[ωB97X-D3(BJ)] transition state of the gas-phase reaction Ru(cyclo[CHCHCHCHN])(EtCp) + Si(NH2)4 → Ru(NHSi(NH2)3)(EtCp) + cyclo[CHCHCHCHNH], singlet path; second reactant: a molecular model of an amino group; surface modeled: silicon nitride (remark: another of the model's groups binds in the highest saddle, which may lie too low): Ru-N distance (breaking bond) = 2.32 Å, Ru-N Mayer bond order (breaking bond) = 0.28, H-N distance (breaking bond) = 1.37 Å, H-N Mayer bond order (breaking bond) = 0.37, Ru-N distance (forming bond) = 2.19 Å, Ru-N Mayer bond order (forming bond) = 0.43
[ωB97X-D3(BJ)] gaseous Ru(NH2)3⁻, singlet, anion of: triamidoruthenium: Ru-N distance (center to ligand) = 1.884 Å, N-Ru-N angle = 120 degrees
[ωB97X-D3(BJ)] gas-phase silylation Ru(Me-amd)2(CO)2 + SiH4 → Ru(Me-amd)(SiH3)(CO)2 + HMe-amd, HMe-amd: N,N'-dimethylacetamidine, Me-amd: N,N'-dimethylacetamidinate: Ru-N distance (reacting bond in the first reactant) = 2.09 Å, Ru-N Mayer bond order (reacting bond in the first reactant) = 1.02, Hirshfeld charge on the Ru in the first reactant = 0.42 e, H-Si distance (reacting bond in the second reactant) = 1.48 Å, H-Si Mayer bond order (reacting bond in the second reactant) = 0.96
[ωB97X-D3(BJ)] gas-phase reaction Ru(cyclo[CHCHCHCHN])(EtCp) + Si(NH2)4 → Ru(NHSi(NH2)3)(EtCp) + cyclo[CHCHCHCHNH], second reactant: a molecular model of an amino group; surface modeled: silicon nitride (remark: the new group bends back onto the metal, which a surface may not allow): Ru-N distance (new bond in the first product) = 1.97 Å, Ru-N Mayer bond order (new bond in the first product) = 0.65, Hirshfeld charge on the Ru in the first product = 0.30 e